{"compound": "Ti7Mn2", "space_group": "C2/m", "system": "(001) surface, 17.9 Å film", "method": "LDA", "calculated E_gap [eV]": 0.0}
{"compound": "Mg3SSe2 (0 0 1)", "space_group": "Immm", "system": "film thickness 11.4 Å", "method": "HSE06", "calculated E_gap [eV]": 2.2}
{"compound": "YScAgCu", "space_group": "P4mm", "system": "(110) surface, 9.5 Å film", "method": "r2SCAN", "calculated E_gap [eV]": 0.0}
{"compound": "RhAsS", "space_group": "P213", "method": "DSH", "calculated E_gap [eV]": 1.8, "expt.": "RhAsS (phase not stated): band gap = 1.2 eV"}
{"compound": "SrBa", "system": "(001)-oriented slab, thickness ≈ 10 Å, Cs substituted for the outermost Ba", "method": "PBEsol", "calculated E_gap [eV]": 0.0}
{"compound": "InSe (indium(II) selenide)", "space_group": "R-3m", "method": "r2SCAN+D3(BJ)", "calculated E_gap [eV]": 0.8, "expt.": "InSe (phase not stated): band gap = 1.26 eV (bulk)"}
{"compound": "MnKRbF6 (1 1 0)", "space_group": "F-43m", "system": "film thickness 11.8 Å", "method": "r2SCAN", "calculated E_gap [eV]": 3.4}
{"compound": "ZnAg4Ca5 (1 0 1)", "space_group": "P4/mmm", "system": "film thickness 14.3 Å", "method": "HSEsol", "calculated E_gap [eV]": 0.0}
{"compound": "HgCdSe2", "space_group": "Cm", "method": "HISS", "calculated E_gap [eV]": 0.9}
{"compound": "Y4Ag2InGa", "space_group": "R-3m", "system": "(11-20) surface, 10.2 Å film", "method": "r2SCAN+D3(BJ)-ATM", "calculated E_gap [eV]": 0.0}
{"compound": "HfTi3Pd4In2Sb2", "space_group": "C2", "method": "r2SCAN", "calculated E_gap [eV]": 0.5}
{"compound": "IrMoTaTi (1 1 0)", "space_group": "F-43m", "system": "film thickness 8.9 Å", "method": "BEEF-vdW", "calculated E_gap [eV]": 0.0}